Computed values

Sc₂Cu₄As₅ (space group I4/mmm) was studied in r²SCAN+rVV10, where its net magnetic moment μ equals 0.00 μB/atom.

Within r²SCAN+rVV10, CsInO (space group R3m) is found to have a net magnetic moment μ of 0.00 μB/atom.

Na₂BaO(O₂) (space group P6₃mc) was studied in r²SCAN, where its net magnetic moment μ equals 0.00 μB/atom.

CsRuPt3P2 (space group P4/nmm) was studied in r²SCAN, where its net magnetic moment μ equals 0.00 μB/atom.